| compound | symmetry | theory | result |
|---|---|---|---|
| ScMn3C2 | Amm2 | r²SCAN | states at the Fermi level 0.53 per eV per atom |
| NbGe2 | P6222 | r²SCAN | elastic constant (C11) 287 GPa; elastic constant (C12) 69.8 GPa; elastic constant (C13) 74.1 GPa; elastic constant (C33) 397 GPa; elastic constant (C44) 112 GPa |
| Ni2MoGa | P4/mmm | r²SCAN | bulk modulus 217 GPa |
| Ag5CrCl8 | Cmmm | r2SCAN+U | distance to the next valence band of its spin 0.00 eV |